First-principles data

1. Hf5N2 (#166), start: PBEsol: G0W0@PBEsol G0W0/PBEsol hot-electron lifetime at 2 eV 5.0 fs, inelastic mean free path λ for electrons at 2 eV from one-shot GW with a PBEsol starting point 2.3 nm, inelastic lifetime τ of 2 eV holes from PBEsol-based G0W0 1.8 fs, hole IMFP at 2 eV from PBEsol-based G0W0 0.52 nm, inelastic mean free path λ for electrons at 5 eV from one-shot GW with a PBEsol starting point 0.7 nm
2. zirconium ditelluride (ZrTe2) (#164), start: PBEsol: G0W0@PBEsol G0W0/PBEsol hot-electron lifetime at 2 eV 4.7 fs, inelastic mean free path λ for electrons at 2 eV from one-shot GW with a PBEsol starting point 1.7 nm, inelastic lifetime τ of 2 eV holes from PBEsol-based G0W0 6.3 fs, hole IMFP at 2 eV from PBEsol-based G0W0 2.29 nm, inelastic mean free path λ for electrons at 5 eV from one-shot GW with a PBEsol starting point 1.5 nm
3. Ni3Zn (I4/mmm): G0W0@PBEsol G0W0/PBEsol hot-electron lifetime at 2 eV 4.9 fs, inelastic mean free path λ for electrons at 2 eV from one-shot GW with a PBEsol starting point 5.5 nm, inelastic mean free path λ for electrons at 5 eV from one-shot GW with a PBEsol starting point 1.5 nm, inelastic lifetime τ of 2 eV holes from PBEsol-based G0W0 1.4 fs, hole IMFP at 2 eV from PBEsol-based G0W0 0.2 nm, majority-to-minority electron IMFP ratio λ↑/λ↓ at 2 eV from G₀W₀ with a PBEsol starting point 2.24
4. alpha-diplatinum silicide, start: PBEsol: G0W0@PBEsol G0W0/PBEsol hot-electron lifetime at 2 eV 9.3 fs, inelastic mean free path λ for electrons at 2 eV from one-shot GW with a PBEsol starting point 10.3 nm, inelastic lifetime τ of 2 eV holes from PBEsol-based G0W0 13.7 fs, hole IMFP at 2 eV from PBEsol-based G0W0 8.0 nm, inelastic mean free path λ for electrons at 5 eV from one-shot GW with a PBEsol starting point 2.2 nm
5. Nb3Mo2 (#139), start: PBEsol: G0W0@PBEsol G0W0/PBEsol hot-electron lifetime at 2 eV 13.8 fs, inelastic mean free path λ for electrons at 2 eV from one-shot GW with a PBEsol starting point 7.3 nm, inelastic lifetime τ of 2 eV holes from PBEsol-based G0W0 4.7 fs, hole IMFP at 2 eV from PBEsol-based G0W0 1.4 nm, inelastic mean free path λ for electrons at 5 eV from one-shot GW with a PBEsol starting point 1.1 nm
6. cementite (iron carbide) (#62): G0W0@PBEsol G0W0/PBEsol hot-electron lifetime at 2 eV 2.8 fs, inelastic mean free path λ for electrons at 2 eV from one-shot GW with a PBEsol starting point 0.5 nm, inelastic mean free path λ for electrons at 5 eV from one-shot GW with a PBEsol starting point 0.4 nm, inelastic lifetime τ of 2 eV holes from PBEsol-based G0W0 2.8 fs, hole IMFP at 2 eV from PBEsol-based G0W0 0.3 nm, majority-to-minority electron IMFP ratio λ↑/λ↓ at 2 eV from G₀W₀ with a PBEsol starting point 5.19
7. bcc iron (#229): G0W0@PBEsol G0W0/PBEsol hot-electron lifetime at 2 eV 4.2 fs, inelastic mean free path λ for electrons at 2 eV from one-shot GW with a PBEsol starting point 1.3 nm, inelastic mean free path λ for electrons at 5 eV from one-shot GW with a PBEsol starting point 1.2 nm, inelastic lifetime τ of 2 eV holes from PBEsol-based G0W0 2.7 fs, hole IMFP at 2 eV from PBEsol-based G0W0 0.8 nm, majority-to-minority electron IMFP ratio λ↑/λ↓ at 2 eV from G₀W₀ with a PBEsol starting point 10.4
8. tetragonal diiron boride (#140): G0W0@PBEsol G0W0/PBEsol hot-electron lifetime at 2 eV 2.7 fs, inelastic mean free path λ for electrons at 2 eV from one-shot GW with a PBEsol starting point 0.7 nm, inelastic mean free path λ for electrons at 5 eV from one-shot GW with a PBEsol starting point 0.8 nm, inelastic lifetime τ of 2 eV holes from PBEsol-based G0W0 3.0 fs, hole IMFP at 2 eV from PBEsol-based G0W0 0.6 nm, majority-to-minority electron IMFP ratio λ↑/λ↓ at 2 eV from G₀W₀ with a PBEsol starting point 5.8
9. Sr2AuN (Cmcm), start: PBEsol: G0W0@PBEsol G0W0/PBEsol hot-electron lifetime at 2 eV 8.8 fs, inelastic mean free path λ for electrons at 2 eV from one-shot GW with a PBEsol starting point 2.6 nm, inelastic lifetime τ of 2 eV holes from PBEsol-based G0W0 1.6 fs, hole IMFP at 2 eV from PBEsol-based G0W0 0.5 nm, inelastic mean free path λ for electrons at 5 eV from one-shot GW with a PBEsol starting point 0.7 nm
10. Pt2AuZn4 (#65), start: PBEsol: G0W0@PBEsol G0W0/PBEsol hot-electron lifetime at 2 eV 9.6 fs, inelastic mean free path λ for electrons at 2 eV from one-shot GW with a PBEsol starting point 9.2 nm, inelastic lifetime τ of 2 eV holes from PBEsol-based G0W0 12.1 fs, hole IMFP at 2 eV from PBEsol-based G0W0 4.3 nm, inelastic mean free path λ for electrons at 5 eV from one-shot GW with a PBEsol starting point 3.13 nm
11. FeB-type manganese monoboride (#62): G0W0@PBEsol G0W0/PBEsol hot-electron lifetime at 2 eV 3.8 fs, inelastic mean free path λ for electrons at 2 eV from one-shot GW with a PBEsol starting point 0.9 nm, inelastic mean free path λ for electrons at 5 eV from one-shot GW with a PBEsol starting point 0.4 nm, inelastic lifetime τ of 2 eV holes from PBEsol-based G0W0 3.8 fs, hole IMFP at 2 eV from PBEsol-based G0W0 0.9 nm, majority-to-minority electron IMFP ratio λ↑/λ↓ at 2 eV from G₀W₀ with a PBEsol starting point 5.8
12. TlMn3S6 (#164): G0W0@PBEsol G0W0/PBEsol hot-electron lifetime at 2 eV 2.7 fs, inelastic mean free path λ for electrons at 2 eV from one-shot GW with a PBEsol starting point 0.7 nm, inelastic mean free path λ for electrons at 5 eV from one-shot GW with a PBEsol starting point 1.4 nm, inelastic lifetime τ of 2 eV holes from PBEsol-based G0W0 3.9 fs, hole IMFP at 2 eV from PBEsol-based G0W0 1.1 nm, majority-to-minority electron IMFP ratio λ↑/λ↓ at 2 eV from G₀W₀ with a PBEsol starting point 2.86
13. MnFe8 (#139): G0W0@PBEsol G0W0/PBEsol hot-electron lifetime at 2 eV 2.9 fs, inelastic mean free path λ for electrons at 2 eV from one-shot GW with a PBEsol starting point 0.7 nm, inelastic mean free path λ for electrons at 5 eV from one-shot GW with a PBEsol starting point 1.1 nm, inelastic lifetime τ of 2 eV holes from PBEsol-based G0W0 3.2 fs, hole IMFP at 2 eV from PBEsol-based G0W0 0.6 nm, majority-to-minority electron IMFP ratio λ↑/λ↓ at 2 eV from G₀W₀ with a PBEsol starting point 3.4
14. Heusler Co2MnSi: G0W0@PBEsol G0W0/PBEsol hot-electron lifetime at 2 eV 4.0 fs, inelastic mean free path λ for electrons at 2 eV from one-shot GW with a PBEsol starting point 1.8 nm, inelastic mean free path λ for electrons at 5 eV from one-shot GW with a PBEsol starting point 1.2 nm, inelastic lifetime τ of 2 eV holes from PBEsol-based G0W0 6.6 fs, hole IMFP at 2 eV from PBEsol-based G0W0 1.1 nm, majority-to-minority electron IMFP ratio λ↑/λ↓ at 2 eV from G₀W₀ with a PBEsol starting point 6.1
15. AgZn3 (#187), start: PBEsol: G0W0@PBEsol G0W0/PBEsol hot-electron lifetime at 2 eV 22.3 fs, inelastic mean free path λ for electrons at 2 eV from one-shot GW with a PBEsol starting point 27.6 nm, inelastic lifetime τ of 2 eV holes from PBEsol-based G0W0 13.4 fs, hole IMFP at 2 eV from PBEsol-based G0W0 15.8 nm, inelastic mean free path λ for electrons at 5 eV from one-shot GW with a PBEsol starting point 5.4 nm
16. L12 Cu3Au (Pm-3m), start: PBEsol: G0W0@PBEsol G0W0/PBEsol hot-electron lifetime at 2 eV 13.3 fs, inelastic mean free path λ for electrons at 2 eV from one-shot GW with a PBEsol starting point 18.2 nm, inelastic lifetime τ of 2 eV holes from PBEsol-based G0W0 16.6 fs, hole IMFP at 2 eV from PBEsol-based G0W0 3.22 nm, inelastic mean free path λ for electrons at 5 eV from one-shot GW with a PBEsol starting point 3.3 nm
17. cubic antiperovskite Mn3InN: G0W0@PBEsol G0W0/PBEsol hot-electron lifetime at 2 eV 2.2 fs, inelastic mean free path λ for electrons at 2 eV from one-shot GW with a PBEsol starting point 0.5 nm, inelastic mean free path λ for electrons at 5 eV from one-shot GW with a PBEsol starting point 0.6 nm, inelastic lifetime τ of 2 eV holes from PBEsol-based G0W0 2.7 fs, hole IMFP at 2 eV from PBEsol-based G0W0 0.5 nm, majority-to-minority electron IMFP ratio λ↑/λ↓ at 2 eV from G₀W₀ with a PBEsol starting point 1.6
18. FeB-type hafnium monosilicide, start: PBEsol: G0W0@PBEsol G0W0/PBEsol hot-electron lifetime at 2 eV 11.8 fs, inelastic mean free path λ for electrons at 2 eV from one-shot GW with a PBEsol starting point 5.8 nm, inelastic lifetime τ of 2 eV holes from PBEsol-based G0W0 11.0 fs, hole IMFP at 2 eV from PBEsol-based G0W0 3.3 nm, inelastic mean free path λ for electrons at 5 eV from one-shot GW with a PBEsol starting point 0.8 nm
19. Mn3CoSi (#198): G0W0@PBEsol G0W0/PBEsol hot-electron lifetime at 2 eV 2.1 fs, inelastic mean free path λ for electrons at 2 eV from one-shot GW with a PBEsol starting point 0.3 nm, inelastic mean free path λ for electrons at 5 eV from one-shot GW with a PBEsol starting point 0.4 nm, inelastic lifetime τ of 2 eV holes from PBEsol-based G0W0 2.9 fs, hole IMFP at 2 eV from PBEsol-based G0W0 0.2 nm, majority-to-minority electron IMFP ratio λ↑/λ↓ at 2 eV from G₀W₀ with a PBEsol starting point 3.0
20. InTa2Se4 (P-6m2), start: PBEsol: G0W0@PBEsol G0W0/PBEsol hot-electron lifetime at 2 eV 6.5 fs, inelastic mean free path λ for electrons at 2 eV from one-shot GW with a PBEsol starting point 2.7 nm, inelastic lifetime τ of 2 eV holes from PBEsol-based G0W0 4.3 fs, hole IMFP at 2 eV from PBEsol-based G0W0 1.25 nm, inelastic mean free path λ for electrons at 5 eV from one-shot GW with a PBEsol starting point 0.7 nm
21. YCo3 (#63): G0W0@PBEsol G0W0/PBEsol hot-electron lifetime at 2 eV 4.1 fs, inelastic mean free path λ for electrons at 2 eV from one-shot GW with a PBEsol starting point 0.7 nm, inelastic mean free path λ for electrons at 5 eV from one-shot GW with a PBEsol starting point 0.4 nm, inelastic lifetime τ of 2 eV holes from PBEsol-based G0W0 2.2 fs, hole IMFP at 2 eV from PBEsol-based G0W0 0.2 nm, majority-to-minority electron IMFP ratio λ↑/λ↓ at 2 eV from G₀W₀ with a PBEsol starting point 2.9
22. LuCuGe (#187), start: PBEsol: G0W0@PBEsol G0W0/PBEsol hot-electron lifetime at 2 eV 7.0 fs, inelastic mean free path λ for electrons at 2 eV from one-shot GW with a PBEsol starting point 3.7 nm, inelastic lifetime τ of 2 eV holes from PBEsol-based G0W0 4.9 fs, hole IMFP at 2 eV from PBEsol-based G0W0 2.6 nm, inelastic mean free path λ for electrons at 5 eV from one-shot GW with a PBEsol starting point 1.1 nm
23. half-Heusler MnPtSn: G0W0@PBEsol G0W0/PBEsol hot-electron lifetime at 2 eV 4.3 fs, inelastic mean free path λ for electrons at 2 eV from one-shot GW with a PBEsol starting point 1.4 nm, inelastic mean free path λ for electrons at 5 eV from one-shot GW with a PBEsol starting point 1.2 nm, inelastic lifetime τ of 2 eV holes from PBEsol-based G0W0 3.9 fs, hole IMFP at 2 eV from PBEsol-based G0W0 0.9 nm, majority-to-minority electron IMFP ratio λ↑/λ↓ at 2 eV from G₀W₀ with a PBEsol starting point 7.8
24. FeZn (#123), start: PBEsol: G0W0@PBEsol G0W0/PBEsol hot-electron lifetime at 2 eV 2.7 fs, inelastic mean free path λ for electrons at 2 eV from one-shot GW with a PBEsol starting point 1.9 nm, inelastic lifetime τ of 2 eV holes from PBEsol-based G0W0 3.5 fs, hole IMFP at 2 eV from PBEsol-based G0W0 1.0 nm, inelastic mean free path λ for electrons at 5 eV from one-shot GW with a PBEsol starting point 1.5 nm, majority-to-minority electron IMFP ratio λ↑/λ↓ at 2 eV from G₀W₀ with a PBEsol starting point 9.4
25. In3Se2 (#166), start: PBEsol: G0W0@PBEsol G0W0/PBEsol hot-electron lifetime at 2 eV 12.1 fs, inelastic mean free path λ for electrons at 2 eV from one-shot GW with a PBEsol starting point 8.7 nm, inelastic lifetime τ of 2 eV holes from PBEsol-based G0W0 8.6 fs, hole IMFP at 2 eV from PBEsol-based G0W0 4.1 nm, inelastic mean free path λ for electrons at 5 eV from one-shot GW with a PBEsol starting point 1.6 nm
26. Cr23C6-type Fe23B6 (#225): G0W0@PBEsol G0W0/PBEsol hot-electron lifetime at 2 eV 3.1 fs, inelastic mean free path λ for electrons at 2 eV from one-shot GW with a PBEsol starting point 0.4 nm, inelastic mean free path λ for electrons at 5 eV from one-shot GW with a PBEsol starting point 0.4 nm, inelastic lifetime τ of 2 eV holes from PBEsol-based G0W0 3.0 fs, hole IMFP at 2 eV from PBEsol-based G0W0 0.2 nm, majority-to-minority electron IMFP ratio λ↑/λ↓ at 2 eV from G₀W₀ with a PBEsol starting point 11.8
27. LiNiSn2 (#160), start: PBEsol: G0W0@PBEsol G0W0/PBEsol hot-electron lifetime at 2 eV 10.4 fs, inelastic mean free path λ for electrons at 2 eV from one-shot GW with a PBEsol starting point 6.9 nm, inelastic lifetime τ of 2 eV holes from PBEsol-based G0W0 6.1 fs, hole IMFP at 2 eV from PBEsol-based G0W0 0.9 nm, inelastic mean free path λ for electrons at 5 eV from one-shot GW with a PBEsol starting point 1.8 nm
28. Au3Tl2Te2 (#199), start: PBEsol: G0W0@PBEsol G0W0/PBEsol hot-electron lifetime at 2 eV 6.7 fs, inelastic mean free path λ for electrons at 2 eV from one-shot GW with a PBEsol starting point 2.4 nm, inelastic lifetime τ of 2 eV holes from PBEsol-based G0W0 17.7 fs, hole IMFP at 2 eV from PBEsol-based G0W0 4.8 nm, inelastic mean free path λ for electrons at 5 eV from one-shot GW with a PBEsol starting point 1.2 nm
29. CsCl-type CoGa, start: PBEsol: G0W0@PBEsol G0W0/PBEsol hot-electron lifetime at 2 eV 4.5 fs, inelastic mean free path λ for electrons at 2 eV from one-shot GW with a PBEsol starting point 4.2 nm, inelastic lifetime τ of 2 eV holes from PBEsol-based G0W0 2.6 fs, hole IMFP at 2 eV from PBEsol-based G0W0 0.5 nm, inelastic mean free path λ for electrons at 5 eV from one-shot GW with a PBEsol starting point 2.6 nm